According to ωB97M-V/SMD//B3LYP-D4, the rupture of the Si–N linkage of Si(NH2)2(OH)–NH2 (a molecular model of silicon nitride) on reaction with the F⁻ ion in water (3 further explicit waters, etchant at 1 mol/L, associative path) (remark: this method missed its lab check; in ωB97M-V/SMD it lies below a neighboring minimum, so is no barrier from that side) has a Gibbs free energy change at 25 °C from the isolated reactants to the third transition state (transfer of hydrogen) of 32.9 kJ mol⁻¹ and a relative Gibbs energy of TS4 (Si-N bond breaking, 25 °C, separated reactants set to zero) of 30.5 kJ mol⁻¹. According to PBE0-D3(BJ)/SMD//B3LYP-D4, the aqueous cleavage of the Si-P bond of SiH2(OH)-PH2 (a cluster model of phosphorus-doped silicon) by water (helped by H3PO4) (3 further explicit waters, etchant at 1 mol/L, associative path) (remark: this method missed its lab check; in ωB97M-V/SMD it lies below a neighboring minimum, so is no barrier from that side) has a G(TS3) − G(separated reactants) at 25 °C for Si–P bond breaking with 4 H transfers of 35.2 kJ mol⁻¹.